First-principles data

carbon (Fd3̄m, #227), lattice C atom given an initial recoil energy, E_PKA = 35.7 eV, one run, T = 0 K, 184 atoms, CN = 4 (C), initial velocity along [-1 0.19 0], 47° off the PKA→bonded neighbor vector, impact parameter b = 0.7 Å to C 3.5 Å ahead by r2SCAN molecular dynamics => number of carbon vacancies remaining 1, number of displaced atoms remaining (interstitial, off-site or antisite) 2, number of same-species replacements 0.00, final distance of the primary recoil atom from its original lattice site 2.6 Å
SiC (F-43m), recoiling C atom, bonded to 4 Si, 184-atom cell at 0 K, kicked about 3° off [110], 33° from pointing at a bonded neighbour, on a line that passes 0.2 Å from the C atom 3.1 Å ahead, one trajectory after a recoil of 27.1 eV by r2SCAN molecular dynamics => number of carbon vacancies remaining 1, number of silicon vacancies remaining 0.00, number of displaced atoms remaining (interstitial, off-site or antisite) 2, number of same-species replacements 0.00, final distance of the primary recoil atom from its original lattice site 5.7 Å